DFT results

Crystal; Symmetry; Case; Theory; Remark; Result; expt.
Mo2 Si4 Ta1 Ti1; Pmm2; -3% [010] uniaxial strain; GGA-PBEsol; -; softest optical mode frequency at q = 0 (negative if unstable) 49.28 cm⁻¹; -
Hf1 In1 Ni1 Rh1; F-43m; -; SevenNet-0 (machine-learned potential); -; "elastic tensor component C11 145.9 GPa; elastic tensor component C12 153.7 GPa; elastic tensor component C44 44.86 GPa"; -
La1 S4 Sc3; Pm-3m; +0.75% biaxial strain parallel to (001); GGA-PBEsol; -; mean atomic volume 20 Å³ per atom; -
Cr1 Nb3 V2; Cmmm; +2.4% biaxial strain parallel to (001); r²SCAN; -; "lattice constant a 4.386 Å; cell length b 14.02 Å; unit-cell parameter c 3.063 Å; theoretical density 7.628 g/cc; average nearest-neighbor distance 2.676 Å; shortest Nb–neighbor distance in the first coordination shell 2.675 Å"; -
C4 Ge2 Pb1 Si5; P3m1; -; PET-MAD-S 1.6 (machine-learned potential); -; formation energy per atom 0.4 eV per atom; -
As2 Ca1 Ir2; I4/mmm; at the lattice parameters of SrIr2As2; HSE; without LO-TO splitting; ω_max(Γ) 265 cm⁻¹; -
Sb1 Sc1 Se1; P4/nmm; -; HSE; -; B0 57 GPa; -
ordered Na0.5Li0.5O; P63/mmc; -; DFT-LDA; -; B0 76 GPa; -
Ag2 Co3 Ni3; P3m1; -; EAM (force field); -; mean atomic volume 13 Å³ per atom; -
lanthanum sesquioxide; R-3c; -; HSE06+BSE; -; refractive index at λ = 589 nm from the Bethe–Salpeter equation 2.134; La2O3 (P-3m1): refractive index = 2.03 (at 589 nm)
Ba1 In1 Pd1 Sn1; R3m; -; PET-OMat-S (machine-learned potential); -; softest optical mode frequency at q = 0 (negative if unstable) 69.04 cm⁻¹; -
Al1 B2 N2 P1; I-4m2; +1.5% [001] uniaxial strain; r²SCAN; -; "lattice constant a 2.969 Å; unit-cell parameter c 12.82 Å; theoretical density 3.161 g/cc; average nearest-neighbor distance 1.777 Å; shortest B–neighbor distance in the first coordination shell 1.721 Å; maximum first-shell bond length around boron 1.910 Å"; -